Computed values

Y3BiO7 in P-1, Bi on Y's site, site 2i at 0.46 0.99 0.25
functional: r²SCAN with HSE06 band edges
remark: further charges may be stable
unpaired-spin count for q = +2: 0.00
unpaired-spin count for q = +1: 1
unpaired-spin count for q = 0: 0.00

OII-hafnium dioxide, S replacing O, growth environment most conducive to this defect, lattice site 4c (0.48, 0.25, 0.84)
functional: r²SCAN with HSE06 band edges
remark: further charges may be stable
formation energy E_f of the defect with charge +4 for a Fermi level at the top of the valence band: -2.96 eV
formation energy E_f of the defect with charge +3 for a Fermi level at the top of the valence band: -1.31 eV
formation energy E_f of the defect with charge +2 for a Fermi level at the top of the valence band: -0.63 eV
formation energy E_f of the defect with charge +1 for a Fermi level at the top of the valence band: 1.19 eV
formation energy E_f of the defect with charge 0 for a Fermi level at the top of the valence band: 2.30 eV